{"formula": "gaseous HfCpMe2", "case": "name: (cyclopentadienyl)dimethylhafnium", "xc": "ωB97M-V//ωB97X-D3(BJ)", "Hf 5d share of the orbital emptied by vertical ionization [%]": 68, "Hf 6s share of the orbital emptied by vertical ionization [%]": 20, "C 2p share of the orbital emptied by vertical ionization [%]": 6, "share of the orbital emptied by vertical ionization that lies outside the free atoms' occupied shells [%]": 5, "root-mean-square radius of the orbital emptied by vertical ionization [Å]": 1.7}
{"formula": "(0001)-oriented β-Si3N4 with 6.0 NH2 and 6.0 NH surface species per nm²", "case": "band of the symmetric N-H stretch of weakly hydrogen-bonded NH2 bonded to Si (9 modes per cell), 1.5 nm² supercell", "xc": "r2SCAN+rVV10", "remark": "such values missed their lab check in r2SCAN+rVV10", "harmonic wavenumber of the band's lowest mode [cm-1]": 3495, "harmonic wavenumber of the band's highest mode [cm-1]": 3500}
{"formula": "the aqueous cleavage of the Si-N bond of Si(NHSiH3)F2-NHSiH3 (a cluster model of silicon nitride) by HF with H3O⁺", "case": "3 further explicit waters, etchant at 1 mol/L, its parts already together, associative path", "xc": "LC-ωPBE-D3(BJ)/SMD//B3LYP-D4", "remark": "this method missed its lab check; the change with temperature is unreliable; ωB97M-V's Si-N barriers are far below those from measured etch rates", "log10 of the Eyring rate per bond in s⁻¹ (80 °C, 1 mol/L of preassociated etchant)": 4.7}
{"formula": "pristine Ru(0001)", "case": "Si atom (bonded to 3 C and Cl) of intact adsorbed SiMe3Cl, coverage = 0.99/nm2", "xc": "r2SCAN+rVV10", "remark": "at best metastable, as a reacted form is lower", "shortest bond length Si-C [Å]": 1.85, "longest bond length Si-C [Å]": 1.86, "bond length Si-Cl [Å]": 2.14, "height above the adsorbate-free surface's top heavy atom [Å]": 3.9}